Calculated properties

Li3HF2 in P-3m1 by DFT-LDA → computed band gap E<sub>g</sub> 5.00 eV
TiMoN in Pmn2<sub>1</sub>, orthorhombic by HISS → computed band gap E<sub>g</sub> 0.00 eV
PtZn<sub>2</sub>In in I-4m2, tetragonal by mBEEF → computed band gap E<sub>g</sub> 0.00 eV
LaSc<sub>2</sub>NSe<sub>2</sub> in P-3m1, trigonal by WC → computed band gap E<sub>g</sub> 0.00 eV
Mg<sub>2</sub>ZnAs<sub>2</sub> in P3m1, trigonal by SCAN → computed band gap E<sub>g</sub> 0.87 eV
ordered Cd<sub>0.125</sub>Hg<sub>0.5</sub>Zn<sub>0.375</sub>S in P3m1, trigonal by WC → computed band gap E<sub>g</sub> 0.00 eV
ordered In<sub>0.2</sub>Al<sub>0.8</sub>P<sub>0.8</sub>Sb<sub>0.2</sub> in R3m, rhombohedral, under uniaxial strain of +3% in the [11-20] direction, other dimensions fixed by HSE06 hybrid DFT → computed band gap E<sub>g</sub> 0.87 eV
YSH in P6<sub>3</sub>/mmc, hexagonal by DD-RSH-CAM → computed band gap E<sub>g</sub> 3.00 eV